Computed values

α-cristobalite SiO2(101) with 4.9 single silanols per nm², reaction O-ZrI3* + H2O → O-ZrI2(OH)* + HI (co-reactant's ligand exchange; following O-H* + ZrI4 → O-ZrI3* + HI; the grafted Zr is bonded to one O and one OH of the surface), 1.63 nm² cell by r2SCAN+rVV10 => saddle-point distance R(Zr···O) of the bond formed in the reaction 2.03 Å, saddle-point distance R(H···O) of the bond formed in the reaction 1.05 Å, saddle-point distance R(H···I) of the bond formed in the reaction 1.87 Å, interatomic O-H distance at the TS for the shorter of two bonds that break 1.29 Å, transition-state O-H bond length, longer of the two bonds broken 1.42 Å, saddle-point distance R(Zr···I) of the bond broken in the reaction 4.14 Å